lithium nitride hydride (Li4NH) in No. 88, (110) face, film 3.4 angstroms in thickness by DFT-PBEsol -> E_vac − E_VBM 2.74 eV
(100)-oriented BaCu2S2 surface in No. 139, film 5.8 angstroms in thickness by DFT-PBEsol -> electron affinity 3.57 eV
Ti8Si7Ge in No. 10 by DFT-PBEsol -> density of states within about 0.4 eV of the Fermi energy 0.599 states/eV per atom
HfSnS2Se2 in No. 156, neutral S vacancy (V(S)) (next to 3 Hf), 24 atoms/cell by PBE+D3(BJ) -> average outward breathing displacement of the defect's nearest neighbours 0.068 Å, max. displacement of host atoms 0.073 Å
MgCu2-type CaAl2, In dopant on an Al site (In(Al)), substitution level 1/16 by DFT (LDA) -> density of states within about 0.4 eV of the Fermi energy 0.516 states/eV per atom
Ge5Si3 in No. 8, P dopant on a Si site (P(Si)) (site 1 of 3), 16.7% P-doped by DFT-PBEsol -> calculated E_LUMO − E_HOMO 0.000 eV
ZrTiSn2S8 in P2 by PBE+D3(BJ) (remark: doubtful: the gap is so narrow that the bands may be inverted) -> reciprocal of the direction-averaged inverse hole effective mass 0.584 m_e
AlVC2 in No. 160 by DFT-PBE -> me* 0.66 m_e